Computed values

Formula; Symmetry; System; Theory; Remark; Result
W2SSeTe2; P3m1, no. 156; neutral sulfur vacancy (VS), 24-atom supercell, elemental reference states; HSE06; doubtful: it includes the strain energy of another functional's geometry; formation energy 3.96 eV
pyrite-type GeN2; Pa-3; Nb substituting for Ge, 1 in 16; HISS; doubtful; calculated width of the largest electronic gap close to EF 2.438 eV
AmP; Fm-3m; (110) surface, 6.0 Å film; HSE06; -; workfunction 3.33 eV
Ti4Nb3C3N4; I4mm, no. 107; -; LAK; doubtful: it includes the strain energy of another functional's geometry; heat of formation -1.25 eV/atom